At the r2SCAN level, the hexagonal C1 Ge1 Ta1 Ti1 (0001) surface [P6_3mc] (terminated by Ti over C) shows a work function φ of 4.52 eV.
At the r2SCAN level, the hexagonal chromium nitride (10-10) surface [P6_3/mmc] (terminated by N over 2 Cr) shows a work function φ of 4.57 eV.
At the r2SCAN level, the (010) surface of Zr3RuO [Cmcm] (ending in half a plane of O over Zr) shows a work function φ of 3.68 eV.
According to r2SCAN, the orthorhombic perovskite ytterbium chromite (0 1 0) surface (terminated by YbO over O) has a work function φ of 2.87 eV.
According to r2SCAN, the (100) surface of Ba3Zn4Si2 [C2/m] (ending in Ba over Zn and Si) has a work function φ of 2.26 eV.
According to r2SCAN, the orthorhombic Fe5 Mn1 (1 0 0) surface [Amm2] (terminated by MnFe2 over 3 Fe) has a work function φ of 4.69 eV.
At the r²SCAN+rVV10 level, the orthorhombic Ba3 O1 Si1 (0 1 1) surface [Imma] (terminated by half a plane of Ba over O) shows a work function φ of 2.18 eV.
At the r2SCAN level, the tetragonal Mg7 Sn1 (1 0 1) surface [I4/mmm] (terminated by half a plane of Sn over Mg) shows a work function φ of 3.90 eV.
According to r2SCAN, the hexagonal B2 Co3 Sc1 (0001) surface [P6/mmm] (terminated by ScB2 over 3 Co) has a work function φ of 3.58 eV.
At the r2SCAN level, the cubic C1 In1 Y3 (1 0 0) surface [Pm-3m] (terminated by YIn over Y2C) shows a work function φ of 3.13 eV.
At the r²SCAN+rVV10 level, the hexagonal La5 Sb3 (10-10) surface [P6_3/mcm] (terminated by LaSb over La) shows a work function φ of 2.73 eV.
At the r2SCAN level, the hexagonal Nb1 S2 Sn1 (10-11) surface [P6_3/mmc] (terminated by half a plane of S over Sn) shows a work function φ of 4.80 eV.
According to r2SCAN, the spinel CuV2S4 (1 1 1) surface (terminated by Cu over 4 S) has a work function φ of 5.62 eV.
According to r2SCAN, the (3 1 0) surface of Hägg carbide (Fe5C2) (terminated by C over Fe) has a work function φ of 4.33 eV.
At the r2SCAN level, the monoclinic Bi2 Ir1 O6 (1 1 -1) surface [Pc] (terminated by O over O and O) shows a work function φ of 6.26 eV.
According to r2SCAN, the (101) surface of L10 NiCu [P4/mmm] (ending in NiCu over NiCu) has a work function φ of 4.93 eV.
At the r2SCAN level, the tetragonal Cu1 Pd3 Sn4 Sr2 (0 0 1) surface [P-4m2] (terminated by half a plane of Sr over Sn) shows a work function φ of 2.44 eV.
At the r2SCAN level, the (010) surface of TiW4B6 [Cmmm] (ending in B over W, W, B and B) shows a work function φ of 4.50 eV.
At the r2SCAN level, the C1b MnRhSb (1 0 0) surface (terminated by half a plane of Rh over MnSb) shows a work function φ of 4.14 eV.
According to r2SCAN, the (101) surface of Ta4Nb5In [P4/mmm] (ending in TaNb over TaNb and NbIn) has a work function φ of 3.76 eV.
At the r2SCAN level, the (10-10) surface of ZrV6P4 [P-6m2] (ending in V over 2 V) shows a work function φ of 4.20 eV.
According to r2SCAN, the cubic Ir1 Sr2 (1 1 0) surface [Fm-3m] (terminated by half a plane of Ir1 Sr2 over Ir1 Sr2) has a work function φ of 2.48 eV.
According to r2SCAN, the WC-type ruthenium monoboride (10-11) surface (terminated by B over Ru) has a work function φ of 5.17 eV.
According to r2SCAN, the tetragonal Mg2 Pd1 Pt2 Sc2 Zn1 (1 0 0) surface [P-4m2] (terminated by ScMgPtZn over ScMgPdPt) has a work function φ of 3.99 eV.